Calculated properties

Within rev-vdW-DF2, Cu2Se3 (Cmcm) (+2.4% biaxial strain in the (010) plane) is found to have a density of states within about 0.2 eV of the Fermi energy of 0.486 states/eV per atom, an E(ε) − E(0) of 3.629 meV atom⁻¹ and a mean in-plane stress (negative in compression) of 1.344 GPa.

In the lab, Ag2S4SiZn (monoclinic, Pc) shows a band gap of 3.28 eV (direct). Within GLLB-SC, kesterite Ag<sub>2</sub>S<sub>4</sub>SiZn is found to have a computed energy gap of 3.07 eV.